Calculated properties

AgCu<sub>3</sub>Al<sub>6</sub> [No. 156] by PBEsol -> ΔH<sub>f</sub> -0.11 eV atom⁻¹